First-principles data

Pd1 Zn5 (space group #189) by MS-PBEl → calculated bandgap 0.00 eV
Pt2 Sc3 Sn3 (space group #189), (10-10) face, t_film = 19.3 Å by r2SCAN+SOC → density of electronic states g(E) within roughly 0.2 eV on either side of the Fermi level 0.454 states/eV per atom
H6 Na2 Pd1 (space group #225), (111) face, t_film = 4.2 Å by HSE12s → electron affinity (EA) 1.74 eV
1T-TaS2 (space group P-3m1), Zn substituting for Ta, 5.56% Zn by r2SCAN+D3(BJ) (remark: doubtful: the cells may differ in a second way, such as a distortion that only some of them made, so their differences needn't come from the stated change) → density of electronic states g(E) within roughly 0.4 eV on either side of the Fermi level 0.404 states/eV per atom
Ti3Nb2Ru5 (space group P4/mmm), (101) surface, 6.0 Å film by PBEsol → density of electronic states g(E) within roughly 0.2 eV on either side of the Fermi level 0.992 states/eV per atom
Ag1 Hf1 Mg1 Zr1, film with its surfaces parallel to the (110) planes, ca. 9 Å thick, outermost silver exchanged for lithium by PBEsol → density of electronic states g(E) within roughly 0.2 eV on either side of the Fermi level 1.056 states/eV per atom
Ba3 Ga2 Zn4 (space group #12) by BEEF-vdW → density of electronic states g(E) within roughly 0.4 eV on either side of the Fermi level 0.898 states/eV per atom
As1 Ga1 In2 P2 (space group #164), (11-20) face, t_film = 9.5 Å by PBEsol → density of electronic states g(E) within roughly 0.2 eV on either side of the Fermi level 0.346 states/eV per atom
CdHgZnS3 (space group P21) by PBEsol → transverse sound velocity vt of the polycrystalline aggregate 1.925 km s⁻¹, θD from elastic constants 227.1 K
TiMnSe4 (space group C2/m) by rev-vdW-DF2 → calculated bandgap 0.00 eV
S1 Sb4 Se1 Te4 (space group #8), nanosheet, 2 ML by LDA (remark: doubtful) → IP 4.68 eV
gamma-Mg2GeO4, Pb substituting for Mg, site fraction 1/16 by HSE06 → ΔE_sub 6.76 eV